An O atom (bonded to 1 In and 3 Zn; 2.97 Å from the defect) at an O vacancy (charge +2; the missing O was bonded to 1 In, 1 Ga and 1 Zn; nearest metals Ga at 2.1 Å, Zn at 2.1 Å, In at 2.5 Å, Ga at 3.0 Å and Zn at 3.4 Å) in amorphous-phase InGaZnO4 was studied in r2SCAN meta-GGA (remark: not checked against measurements; a learned potential made the glass; without the cell's charged background, about 0.2 eV higher per unit of positive charge; with the core hole its sign may differ), where its initial-state O 1s core-level binding energy shift relative to the O average in the defect-free film equals 0.36 eV and its initial-state O 1s core-level shift (CLS) from the same atom's binding energy in the pristine structure equals 0.32 eV.